According to harmonic transition-state theory on rev-vdW-DF2, the NH3 + O → NH2 + OH reaction with all species adsorbed on Al/Ni-terminated NiAl(110) (remark: this method missed its lab check on barriers) has a common logarithm of the rate constant of the forward reaction in s⁻¹ per site, at 200 °C and unit coverages of 4.4, a common logarithm of the rate constant of the forward reaction in s⁻¹ per site, at 300 °C and unit coverages of 5.7, a common logarithm of the rate constant of the forward reaction in s⁻¹ per site, at 400 °C and unit coverages of 6.6 and a base-10 logarithm of the per-site reverse rate constant in s⁻¹ at 300 °C and unit coverages of 10.1.
At the harmonic transition-state theory on RPBE//rev-vdW-DF2 level, the reaction Si(CH3)2(N(C(CH3)(NCH(CH3)2))(CH(CH3)2))* → iPr-amd* + Si(CH3)2* on Cu(111) (iPr-amd: N,N'-diisopropylacetamidinate) shows a log₁₀ of the forward rate constant kf (s⁻¹) at 200 °C of 3.5, a log₁₀ of the forward rate constant kf (s⁻¹) at 300 °C of 5.2, a log₁₀ of the forward rate constant kf (s⁻¹) at 400 °C of 6.3 and a base-10 logarithm of the per-site reverse rate constant in s⁻¹ at 300 °C and unit coverages of 3.6.
At the harmonic transition-state theory on rev-vdW-DF2 level, Ta(CH3)3Cl(a) → Ta(CH3)3(a) + Cl(a) on the Si-terminated (10-12) face of TaSi2 (remark: this method missed its lab check on barriers) shows a log₁₀ of the forward rate constant kf (s⁻¹) at 200 °C of 8.1, a log₁₀ of the forward rate constant kf (s⁻¹) at 300 °C of 8.7 and a log₁₀ of the forward rate constant kf (s⁻¹) at 400 °C of 9.1.
According to harmonic transition-state theory on RPBE//rev-vdW-DF2, the reaction AlCpCl2* → AlCl2* + (Cp)* on Al/Co-terminated CoAl(110) (remark: may include the slab's own magnetism) has a log₁₀ of the forward rate constant kf (s⁻¹) at 200 °C of 9.2, a log₁₀ of the forward rate constant kf (s⁻¹) at 300 °C of 10.0, a log₁₀ of the forward rate constant kf (s⁻¹) at 400 °C of 10.6, a base-10 logarithm of the per-site reverse rate constant in s⁻¹ at 300 °C and unit coverages of 10.4 and a log10 of the probability of reaction per surface impingement from the gas at 300 °C of 0.0.
At the harmonic transition-state theory on rev-vdW-DF2 level, Al(CH3)Br* dissociation into AlBr* and CH3* on Mo(111) (remark: this method missed its lab check on barriers) shows a log₁₀ of the forward rate constant kf (s⁻¹) at 200 °C of 9.2, a log₁₀ of the forward rate constant kf (s⁻¹) at 300 °C of 10.0, a log₁₀ of the forward rate constant kf (s⁻¹) at 400 °C of 10.5 and a base-10 logarithm of the per-site reverse rate constant in s⁻¹ at 300 °C and unit coverages of 9.2.
According to harmonic transition-state theory on optB88-vdW//rev-vdW-DF2, the reaction BHOC(CF3)(CHC(CF3)(O))* → BOC(CF3)(CHC(CF3)(O))* + H* on Ir(111) (remark: the same calculation in rev-vdW-DF2 missed its lab check on barriers; the barrier may be too low, as DFT didn't follow the whole path) has a log₁₀ of the forward rate constant kf (s⁻¹) at 200 °C of 9.8, a log₁₀ of the forward rate constant kf (s⁻¹) at 300 °C of 10.3, a log₁₀ of the forward rate constant kf (s⁻¹) at 400 °C of 10.6 and a base-10 logarithm of the per-site reverse rate constant in s⁻¹ at 300 °C and unit coverages of 5.8.
At the harmonic transition-state theory on r²SCAN+rVV10//rev-vdW-DF2 level, Mo(NH2)I*-to-Mo(HI)(NH)* conversion on Mo/N-terminated beta-Mo2N(001) (remark: the same calculation in rev-vdW-DF2 missed its lab check on barriers; the program warned about an electronic state; a lower path, on which other bonds change too, may exist; the barrier may be too low, as DFT didn't follow the whole path) shows a log₁₀ of the forward rate constant kf (s⁻¹) at 200 °C of -22.2, a log₁₀ of the forward rate constant kf (s⁻¹) at 300 °C of -16.0 and a log₁₀ of the forward rate constant kf (s⁻¹) at 400 °C of -11.6.
At the harmonic transition-state theory on r²SCAN+rVV10//rev-vdW-DF2 level, the reaction ScBr* + H* → Sc* + HBr* on Al/Sc-terminated Al3Sc(111) (remark: the same calculation in rev-vdW-DF2 missed its lab check on barriers; no saddle, and the path may rise further) shows a common logarithm of the rate constant of the forward reaction in s⁻¹ per site, at 200 °C and unit coverages of -20.8, a common logarithm of the rate constant of the forward reaction in s⁻¹ per site, at 300 °C and unit coverages of -14.6, a common logarithm of the rate constant of the forward reaction in s⁻¹ per site, at 400 °C and unit coverages of -10.3 and a base-10 logarithm of the per-site reverse rate constant in s⁻¹ at 300 °C and unit coverages of 11.0.